Simulation summary

crystal & space group & case & experimental value & functional & remark & result \\
\hline
SmRhZn & Pnma & (001) surface, ending in Sm over Rh & - & r²SCAN & - & workfunction 2.88 eV \\
Mn$_{0.75}$Fe$_{0.25}$Al$_6$ & Cmcm, #63 & random solid solution & - & r²SCAN & - & enthalpy of mixing -1.6 meV atom⁻¹; interaction parameter Ω -0.061 eV per shared site; total spin moment per atom 0.00 μ_B/atom; mass per unit volume 3.43 g/cm^3; (V − V$_{Vegard}$)/V$_{Vegard}$ -0.3 % \\
kesterite-type ZnAg2GeS4 & - & - & - & r²SCAN with HSE06 band edges & - & p-type doping limit above the VBM 0.20 eV; E$_C$ − E$_F$ at the n-type dopability limit 0.57 eV \\
Ti$_2$GeSi$_3$ & C222$_1$, #20 & isolated S impurity & - & r²SCAN & it replaces Ge & dissolution enthalpy under solute-saturated conditions 1.26 eV; ΔV on adding the solute -3.0 Å³ per solute atom \\
monoclinic ZrO2 & P21/c & Si on Zr's site & - & HSE & - & (2-/1-) charge transition level above the VBM 4.88 eV; (2-/1-) charge transition level below the CBM 0.38 eV \\
orthorhombic silicon disulfide & Ibam, #72 & - & cohesive energy 4.21 eV per atom (heats of formation), density 2 g/cm³ & r²SCAN+rVV10 & - & distance to the convex hull 7 meV atom⁻¹; atomisation energy per atom 4.40 eV per atom; mass per unit volume 2.10 g/cm^3 \\
strontium lanthanum tantalum nitride SrLa$_2$Ta$_2$N$_6$ & I4/mmm, #139 & (001) facet, a half-occupied layer of Sr termination above 2 N & - & r²SCAN & The ionisation energy lies outside the usual range, so it may be wrong & surface energy per unit area 1.07 J/m^2 \\
Ba4Ta2O9 & P63/m & F on O's site, site 6h at 0.47 0.05 0.25 & - & r²SCAN with HSE06 band edges & - & unpaired electron number in the q = +1 state 0.00; unpaired electron number in the q = 0 state 1; unpaired electron number in the q = -1 state 0.00 \\
chromium aluminum carbide MAX phase & - & isolated Co impurity & - & r²SCAN & it replaces Cr & dissolution enthalpy under solute-saturated conditions 1.16 eV; ΔV on adding the solute -1.5 Å³ per solute atom; magnetic moment of the solute atom 1.0 μB \\
strontium gallium aluminum sulfide SrGaAlS$_4$ & P4/nbm, #125 & N-for-S substitution, optimal growth conditions for forming the defect & - & r²SCAN with HSE06 band edges & further charges may be stable & energy of formation for net charge +2 with the electron chemical potential at the VBM 2.06 eV; energy of formation for net charge +1 with the electron chemical potential at the VBM 2.78 eV; energy of formation for net charge 0 with the electron chemical potential at the VBM 3.39 eV; energy of formation for net charge -1 with the electron chemical potential at the VBM 4.81 eV \\
Dy$_4$B$_4$O$_{11}$F$_2$ & C2/c, #15 & (100) facet, O termination above B$_2$O, from the bulk band edges & - & HSE & 4f levels left out & conduction band minimum below the vacuum level 1.08 eV \\
Au(SeO$_3$)Cl & P$\bar{1}$, #2 & S-for-O substitution, 2i site at (0.09, 0.0, 0.68) & - & r²SCAN+rVV10 with HSE06 band edges & - & unpaired electron number in the q = +2 state 0.00; unpaired electron number in the q = +1 state 1; unpaired electron number in the q = 0 state 0.00 \\
C$_4$H$_6$Mn$_2$O$_6$ & P2$_1$/c, #14 & (010) facet, O (out of H$_2$O) termination above 2 H (out of H$_2$O), O, C, Mn, C, HO, HO, C, Mn, C, O, H$_2$O, H$_2$O and O & - & r²SCAN+U+rVV10 & - & surface energy per unit area 0.47 J/m^2 \\
Zr2CoP & P21/m & (100) surface, ending in P over Zr & - & r²SCAN & - & Co magnetic moment (topmost sites, within atomic spheres) 0.04 μB \\
SrGaTaO5 & C2/c & Ga on Ta's site, in the growth that favours it most & - & r²SCAN with HSE06 band edges & - & energy of formation for net charge +1 with the electron chemical potential at the VBM 1.84 eV; energy of formation for net charge -1 with the electron chemical potential at the VBM 4.53 eV; energy of formation for net charge -2 with the electron chemical potential at the VBM 6.35 eV \\
zirconium titanium arsenide ZrTiAs & I4/mmm, #139 & (103) facet, Ti termination above As and, on the other side, As termination above Zr & - & r²SCAN & - & mean specific surface energy 2.06 J/m^2; mean tensile surface stress τ (in-plane average) 2.4 N/m \\
silver zinc phosphate & P2$_1$/c, #14 & Ag_Zn + Zn_Ag antisite pair, charge: 0 & - & r²SCAN & - & formation energy of a pair of neighbouring anti-site defects 1.33 eV \\
SrZn2P2 & P-3m1 & (10-11) surface, ending in Zn over P & - & r²SCAN & - & directionally averaged tensile surface stress 0.4 N/m \\
kesterite Cu$_2$BeSnSe$_4$ & - & N-for-Se substitution, optimal growth conditions for forming the defect & - & r²SCAN with HSE06 band edges & - & formation energy with the Fermi level at midgap 2.28 eV \\
hafnium niobium gallium carbide HfNbGaC & P$\bar{3}$m1, #164 & (10$\bar{1}$1) facet, Ga termination above Nb and C & - & r²SCAN & - & workfunction 4.08 eV \\
ullmannite-type IrSbSe & - & F-for-Se substitution & - & r²SCAN with HSE06 band edges & further charges may be stable & unpaired electron number in the q = +1 state 0.00; unpaired electron number in the q = 0 state 1; unpaired electron number in the q = -1 state 0.00 \\
MnCo2Ga3 & P4/mmm & (103) surface, ending in MnCoGa2 over CoGa & - & r²SCAN & - & Co magnetic moment (topmost sites, within atomic spheres) 1.57 μB; Mn magnetic moment (topmost sites, within atomic spheres) 3.84 μB \\
La2AuP2O & C2/m & Au and La on each other's sites, charge: 0 & - & r²SCAN & ends as another defect, in which an exchanged atom lies far from the site that it was given & formation energy of a pair of neighbouring anti-site defects 3.46 eV \\
Zn$_2$Sn$_2$Sb$_3$As & C2, #5 & (100) facet, a half-occupied layer of Sb termination above ZnSn, from the bulk band edges & - & r²SCAN+rVV10 & - & conduction band minimum below the vacuum level 4.53 eV \\